First-principles data

[PBE] ZrTiO₄ in I4₁/amd: average high-frequency dielectric constant = 5.192, orientationally averaged refractive index in the long-wavelength limit = 2.279, birefringence n∥ − n⊥ relative to the optic axis = 0.173 [measured: ZrTiO4 (Pbcn): refractive index = 2.2 (film, at 500 nm)]
[LDA] t-HfO₂, (100) surface plane, slab thickness = 8.9 Å: ionization potential (IP) = 5.4 eV
[LDA] tetragonal CrB in I4₁/amd, (110) surface plane, slab thickness = 4.1 Å: DOS near EF (about ±0.4 eV) = 0.702 states/eV per atom
[PET-OMAD-S+D3(BJ) (machine-learned potential)] InSbSeTe₂ in R3m: elastic stiffness c44 = 22.14 GPa, ν_VRH = 0.323
[revTPSS] KNaBiNbO6 in F-43m: computed VBM–CBM gap = 0.6 eV
[PET-OMat-S (machine-learned potential)] B31 MnP, (001) surface plane, slab thickness = 11.7 Å: E_surf = 1.9 J m-2
[PBEsol] Rb₂LiRhCl₆ in P3̄m1, (101̄0) surface plane, slab thickness = 17.9 Å: EA = 3.6 eV
[HSE06@PBE] AlOCl in Pmmn, 2D form, layer number N = 1: EA = 1.5 eV
[HSE06] Be₂PI in R3m, 2D form, 2-layer stack (remark: doubtful): ionization potential (IP) = 5.7 eV
[PBE] Ni₂GeSi, (100) thin film, approximately 9 Å thick, with V on the outermost Ge sites: DOS near EF (about ±0.2 eV) = 0.647 states/eV per atom, near-EF spin polarization = 42.64 %, largest local magnetic moment (spin contribution) = 2.214 μB
[PBE] MgZnSiGeO₆ in R3: volumetric mass density = 4.914 g/cm³, mean nearest-neighbor separation = 1.864 Å, lattice constant a = 4.910 Å, lattice parameter c = 13.90 Å, Ge–neighbour distance averaged over the 6 closest atoms = 1.925 Å, Si–neighbour distance averaged over the 6 closest atoms = 1.820 Å
[PET-OMAD-S (machine-learned potential)] Ge3C in P63mc, (11-20) surface, 3.7 Å film: E_surf = 0.5 J m-2